| Compound | Case | Theory | Remark | Result |
|---|---|---|---|---|
| clean Cu(111) | RuO4 adsorbed on a full inhibitor layer of pyrrole (bound by pyrrole → C4H4N* + ½ H2; 4.0 per nm²), in-plane cell area 1.48 nm², pressure of the gas 10 Pa | transition-state theory on r2SCAN+rVV10 | not checked against measurements; with estimated vibrations | log10 of the equilibrium fractional coverage by the intact molecule at 250 °C, ignoring reactions 0.0 |
| a-Ta₂O₅ (4.7 OH/nm²) | tricarbonyl(trimethylenemethane)ruthenium adsorbed on a full inhibitor layer of butanethiol (bound by BuSH + OH* → C4H9S* + H2O; 3.1 per nm²), less one molecule per cell,, in-plane cell area 1.27 nm², pressure of the gas 10 Pa | transition-state theory on HSE06-D3(BJ)//r2SCAN+rVV10 | not checked against measurements; one patch of a glass that a learned potential made; the slab has a lower form; with estimated vibrations | log10 of the equilibrium fractional coverage by the intact molecule at 250 °C, ignoring reactions -3.9 |
| a-Al₂O₃ (7.2 OH/nm²) | bis(cyclopentadienyl)dihydridomolybdenum adsorbed on a full inhibitor layer of bis(dimethylamino)dimethylsilane (bound by SiMe2(NMe2)2 + H* → SiC4H12N* + C2H7N; 1.8 per nm²), in-plane cell area 1.11 nm², pressure of the gas 10 Pa | transition-state theory on HSE06-D3(BJ)//r2SCAN+rVV10 | not checked against measurements; one patch of a glass that a learned potential made; the slab has a lower form; with estimated vibrations | log10 of the equilibrium fractional coverage by the intact molecule at 250 °C, ignoring reactions -7.8 |
| a-SiO₂ (4.1 OH/nm²) | tetrakis(dimethylamido)titanium adsorbed, in-plane cell area 1.45 nm², pressure of the gas 10 Pa | transition-state theory on HSE06-D3(BJ)//r2SCAN+rVV10 | not checked against measurements; one patch of a glass that a learned potential made; the slab has a lower form | log10 of the equilibrium fractional coverage by the intact molecule at 250 °C, ignoring reactions -4.6 |
| clean amorphous HfO₂ | MoCl5 adsorbed on a full inhibitor layer of (dimethylamino)trimethylsilane (bound by SiMe3(NMe2) → SiC3H9* + C2H6N*; 0.8 per nm²), in-plane cell area 1.19 nm², pressure of the gas 10 Pa | transition-state theory on r2SCAN+rVV10 | not checked against measurements; one patch of a glass that a learned potential made; with estimated vibrations | log10 of the equilibrium fractional coverage by the intact molecule at 400 °C, ignoring reactions 0.0 |
| clean W(110) | (cyclopentadienyl)tris(dimethylamido)hafnium adsorbed on a full inhibitor layer of pyridine (bound by pyridine → C5H4N* + ½ H2; 4.7 per nm²), less one molecule per cell,, in-plane cell area 1.48 nm², pressure of the gas 10 Pa | transition-state theory on optB88-vdW//r2SCAN+rVV10 | not checked against measurements; with estimated vibrations | log10 of the equilibrium fractional coverage by the intact molecule at 250 °C, ignoring reactions -5.2 |
| clean Ru(0001) | bis(cyclopentadienyl)ruthenium adsorbed on a full inhibitor layer of acetylacetone (enol) (bound by Hacac → C5H7O2* + ½ H2; 2.5 per nm²), less one molecule per cell,, in-plane cell area 1.57 nm², pressure of the gas 10 Pa | transition-state theory on rev-vdW-DF2//r2SCAN+rVV10 | not checked against measurements; with estimated vibrations | log10 of the equilibrium fractional coverage by the intact molecule at 250 °C, ignoring reactions -6.8 |
| a-Si₃N₄ with 4.3 NH₂/nm² and 4.3 NH/nm² | Mo(C6H6)2 adsorbed, in-plane cell area 1.16 nm², pressure of the gas 10 Pa | transition-state theory on rev-vdW-DF2//r2SCAN+rVV10 | not checked against measurements; a structure isn't fully relaxed; one patch of a glass that a learned potential made; the slab has a lower form | log10 of the equilibrium fractional coverage by the intact molecule at 250 °C, ignoring reactions -6.8 |
| TiN (100), bare | TiCl4 adsorbed on a full inhibitor layer of bis(dimethylamino)dimethylsilane (bound by SiMe2(NMe2)2 → SiC4H12N* + C2H6N*; 1.1 per nm²), in-plane cell area 1.78 nm², pressure of the gas 10 Pa | transition-state theory on r2SCAN+rVV10 | not checked against measurements; with estimated vibrations | log10 of the equilibrium fractional coverage by the intact molecule at 250 °C, ignoring reactions 0.0 |
| clean Mo(110) | MoCl5 adsorbed on a full inhibitor layer of butanoic acid (bound by nPrCOOH → C4H7O* + O* + ½ H2; 3.9 per nm²), in-plane cell area 1.54 nm², pressure of the gas 10 Pa | transition-state theory on rev-vdW-DF2//r2SCAN+rVV10 | not checked against measurements; the adsorbed precursor is ionized, so this holds only at about one per cell; with estimated vibrations | log10 of the equilibrium fractional coverage by the intact molecule at 400 °C, ignoring reactions -6.3 |
| amorphous Si₂N₂O surface terminated with 1.7 NH₂, 3.4 OH and 3.4 NH groups per nm² | SiHCl3 adsorbed, in-plane cell area 1.18 nm², pressure of the gas 10 Pa | transition-state theory on rev-vdW-DF2//r2SCAN+rVV10 | not checked against measurements; includes a surface proton's move; one patch of a glass that a learned potential made; the slab has a lower form | log10 of the equilibrium fractional coverage by the intact molecule at 250 °C, ignoring reactions -10.6 |
| a-WO₃ surface (4.1 OH nm⁻²) representing the native oxide of tungsten | (1,3-cyclohexadiene)(p-cymene)ruthenium adsorbed, in-plane cell area 1.46 nm², pressure of the gas 10 Pa | transition-state theory on r2SCAN+rVV10 | not checked against measurements; an electron probably moves on adsorption; one patch of a glass that a learned potential made; the adsorbed molecule is an ion | log10 of the equilibrium fractional coverage by the intact molecule at 250 °C, ignoring reactions -3.6 |